Computed values

α-cristobalite SiO2(101) with a single-silanol surface concentration of 4.9 × 10¹⁴ cm⁻², reaction O-AlEt2* + H2 → O-AlHEt* + C2H6 (co-reactant's ligand exchange; following O-H* + AlEt3 → O-AlEt2* + C2H6; the grafted Al is bonded to one O and one OH of the surface), 1.63 nm² surface cell by HSE06-D3(BJ)//r2SCAN+rVV10 with a CCSD(T) cluster correction (remark: r2SCAN+rVV10 missed its lab check on barriers; includes a rearrangement after desorption) → overall barrier (largest rise from any state to a later one, desorption included) 1.84 eV
hydroxylated m-HfO2(-111) with 2.3 terminal and 2.3 bridging OH per nm², reaction O-H* + BBr3 → O-BBr2* + HBr (first ligand exchange), 1.31 nm² surface cell by RPBE//r2SCAN+rVV10 (remark: r2SCAN+rVV10 missed its lab check on barriers; a higher saddle may lie on the way; a lower path may exist; the path ends above the lowest product, and the step's own rise may be far lower; the products lie above the transition state; the saddle covers only a later part of the step) → overall barrier (largest rise from any state to a later one, desorption included) 0.65 eV